Task: estimate the r2SCAN result for SrYAlTiO₆ (P2₁) (substrate: LaAlO3(001)).
Answer: film strain for the best simple epitaxial match to the (001) surface of cubic LaAlO₃ 0.6 % and area of the smallest supercell lattice-matched to cubic LaAlO₃(001) within 2% 29 Å²